DFT results

IrZrNd (space group P4/nmm, no. 129), (103) surface
functional: r2SCAN
surface energy: 1.3 J m-2

GaPdMg4 (space group I422, no. 97), (321) surface
functional: r2SCAN
surface energy: 0.9 J m-2